DFT results

MgFeF4 in Cmmm, (010) surface, 10.2 Å film
functional: WC
magnetic moment: 0.67 μB per atom

PdNi in C2/m, (100) surface, 8.5 Å film
functional: PBEsol
magnetic moment: 0.55 μB per atom

Na2ReI6 in #148, atomically thin sheet, thickness of 2 layers
functional: rev-vdW-DF2
magnetic moment: 0.33 μB per atom

LiFeF4 in #65, (1 0 0)-oriented surface, 9.7 Å thick layer
functional: PBE
remark: not the ground state
magnetic moment: 0.78 μB per atom

Re2CrMoO12, sheet
functional: AM05
magnetic moment: 0.04 μB per atom

CoAs in Pnma, (001) surface, 8.8 Å film
functional: PBE
magnetic moment: 0.00 μB per atom

D03 Mn3Ga, (1 1 0)-oriented surface, 4.0 Å thick layer
functional: PBEsol
remark: not the ground state; doubtful
magnetic moment: 0.60 μB per atom

PdNi2 in I4/mmm, (101) surface, 7.7 Å film
functional: PBE
magnetic moment: 0.59 μB per atom

VNbN2 in #187, (11-20)-oriented surface, 8.5 Å thick layer
functional: PBEsol
magnetic moment: 0.15 μB per atom

hexagonal close-packed nickel
functional: PBEsol
magnetic moment: 0.67 μB per atom
measured: Ni (Fm-3m): saturation moment per atom = 0.616 μB (extrapolated to 0 K)

NiFe in #187, (11-20)-oriented surface, 4.9 Å thick layer
functional: r2SCAN
magnetic moment: 1.89 μB per atom

gupeiite (triiron silicide), (1 1 0)-oriented surface, 7.8 Å thick layer
functional: BLYP
magnetic moment: 1.46 μB per atom